DFT results

Formula  Symmetry  Case  Method  Remark  Result
CoCu2Al2  I4/mmm, #139  -  PBEsol+DMFT  -  largest lasting moment of a d shell in the paramagnet 1.248 μB; largest instantaneous moment of a d shell 1.690 μB; mass enhancement of the quasiparticles 3.646
SnPt2S2Se4  P3m1, #156  neutral missing selenium atom (site 2 of 4), 36-atom supercell, referenced to the pure elements  r²SCAN+D3(BJ)  -  formation energy 2.31 eV
Ba2ScP2  C2/c  neutral Ba vacancy, 30-atom cell  GGA-PBEsol  -  density of states within about 0.4 eV of the Fermi level 0.562 states/eV per atom
ordered Ba0.5Sr0.5Se0.5Te0.5  R3m, #160  (11-20) face, film 4.6 angstroms in thickness  HSE  -  calculated band gap 3.08 eV
CaCu4As2  P42/mnm, #136  -  HSE  doubtful: it includes the strain energy of another functional's geometry  formation energy -0.47 eV/atom
Ba2Au3Ge  Pmm2  neutral Ba vacancy (next to 8 Au and 4 Ge), 24-atom cell  r²SCAN+D3(BJ)  -  density of states within about 0.4 eV of the Fermi level 0.423 states/eV per atom
Cd3ZnS4  R3m  (11-20) surface, 6.0 Å film  BEEF-vdW  doubtful: it includes the strain energy of another functional's geometry  surface energy 0.42 J/m2
Zr2Ir2GaAl  Amm2  -  r²SCAN  -  density of states within about 0.4 eV of the Fermi level 0.603 states/eV per atom
Ag3InGa3  P63/mmc, #194  (0001) face, film 11.9 angstroms in thickness  GGA-PBEsol  -  surface energy 0.60 J/m2
Ti4Ni2P3  Amm2, #38  -  r²SCAN  -  lattice constant a 3.460 Å; lattice constant b 10.77 Å; lattice constant c 6.314 Å
ordered MgW0.5Mo0.5O3  R3, #146  calcium replacing magnesium (site 1 of 2), substituted fraction x = 1/8  r²SCAN  -  spin polarisation near the Fermi level -92.92 %; net spin moment of the cell 8 μB; largest spin moment on one atom 1.772 μB
CdI2-type ZrTe2  -  -  HSE  -  density of states within about 0.4 eV of the Fermi level 0.161 states/eV per atom